DFT results

Mg-Au compound Mg3Au [P63/mmc], biaxially strained by +0.8% in the (0001) plane | EAM (force field) | energy relative to the unstrained cell: 1.068 meV/atom | mean in-plane stress, positive in tension: 0.924 GPa
ordered Cd0.625Zn0.375Se [Cm] | MACE-MPA-0+D3(BJ) (machine-learned potential) | lowest optical phonon at the zone centre (negative if imaginary): 24.74 cm⁻¹